Calculated properties

PBEsol predicts that CaScRh2 in P4/mmm has a bulk modulus of 104 GPa.